First-principles data

compound  space group  system  theory  remark  result
fluorite-type In2Pt  -  tantalum substituting for indium, 1 out of 16  SG4  -  near-Fermi-level density of states (DOS, window half-width ≈ 0.4 eV) 0.478 states/eV per atom
Al5AsN4  Cm  silicon substituting for aluminum (next to 4 N), 1 out of 15  r2SCAN  -  near-Fermi-level density of states (DOS, window half-width ≈ 0.4 eV) 0.073 states/eV per atom
C2HfMoN2TaZr  C2/m  -  HSE06  doubtful: it includes the strain energy of another functional's geometry  E_form -1.01 eV atom⁻¹
As2Bi2PSc5  Imm2  -  PBEsol  -  volume 22.0 A^3/atom
MnFeNi14 intermetallic  P4/mmm  neutral nickel vacancy (site 1 of 5), supercell size: 32 atoms  PBEsol  -  near-Fermi-level density of states (DOS, window half-width ≈ 0.4 eV) 1.285 states/eV per atom; spin polarisation in the vicinity of the Fermi level -43.23 %; total magnetization of the cell 28.16 μB; maximum local spin moment 2.995 μB
Ca5Pd4Au  P4/mmm  neutral Ca vacancy (site 2 of 3), 40-atom cell, from the pure elements  PET-OMAD-S (machine-learned potential)  -  formation energy 2.62 eV
TiMn2S6  C2/m  -  rVV10  -  E_form -0.93 eV atom⁻¹
Ti3Co intermetallic  Imm2  -  PBEsol  -  frequency of the lowest Γ-point optical mode (negative values denote imaginary frequencies) 121.5 1/cm
Hf2ZrTiO8 (hafnium zirconium titanium oxide)  Pm  neutral zirconium antisite on the hafnium site (site 2 of 2), supercell size: 24 atoms  vdW-DF2  -  theoretical largest Eg near the Fermi energy 2.291 eV; theoretical HOMO-LUMO gap 2.291 eV
alpha-copper(II) orthovanadate  -  -  LDA+U  -  maximum local spin moment 0.687 μB
Sc2CuGa3 intermetallic  P3m1  (11-20) face, film thickness 8.4 Å  HSE06  -  theoretical band-gap energy 0.00 eV
In2Al2P3As  P3m1  neutral In vacancy (site 2 of 2), 32-atom cell, from the pure elements  SOGGA  doubtful: it includes the strain energy of another functional's geometry  formation energy 3.98 eV
Al3GaN3Sb  -  neutral aluminum vacancy (site 3 of 3) in a sheet, supercell size: 32 atoms  r2SCAN  doubtful  vacuum work function 4.72 eV
IrB3 (iridium boride)  P63/mmc  carbon substituting for boron (6-fold site), 1 out of 54  r2SCAN  -  cell parameter a 2.916 Å; c-axis lattice parameter 9.239 Å; ⟨dNN⟩ (dopant site, 6-fold coordination) 1.834 Å; atomic volume change ΔΩ/Ω0 -0.267 %
PtAu intermetallic  P4/nmm  neutral platinum vacancy, supercell size: 36 atoms  SG4  -  near-Fermi-level density of states (DOS, window half-width ≈ 0.4 eV) 0.876 states/eV per atom
NiCu2 intermetallic  P-3m1  (0001) face, film thickness 6.1 Å  r2SCAN  -  near-Fermi-level density of states (DOS, window half-width ≈ 0.2 eV) 0.611 states/eV per atom
MgY2Au  -  (110) film, about 8 Å thick, with Cu for the outermost Au  v2-sregTM  -  vacuum work function 3.60 eV
TaNbRu3Co3 intermetallic  P-4m2  iridium substituting for ruthenium (next to 4 Co, 4 Nb and 4 Ru), dopant: Ir, 16.7%  LDA  -  near-Fermi-level density of states (DOS, window half-width ≈ 0.4 eV) 1.076 states/eV per atom
BiKSSe  R3m  (11-20) face, film thickness 4.2 Å  PBEsol  -  VBM depth below vacuum 4.52 eV
Pd4Zn2GaSn  P4/mmm  Ni substituting for Zn (14-fold site), 1 in 8  PET-OMat-S (machine-learned potential)  -  substitutional energy 0.48 eV
S4Te2Ti3  C2/m  -  rVV10  -  volume 23.6 A^3/atom
Pt2CuIn intermetallic  I4/mmm  -  r2SCAN  -  cell parameter a 4.063 Å; c-axis lattice parameter 7.468 Å
Cu2SSe2Sn  Cmc21  (110) face, film thickness 17.6 Å  optPBE-vdW  doubtful: it includes the strain energy of another functional's geometry  surface energy 0.45 J/m2
wurtzite zinc sulfide  P63mc  chromium substituting for zinc, 1 out of 18  SevenNet-0 (machine-learned potential)  -  substitutional energy 1.07 eV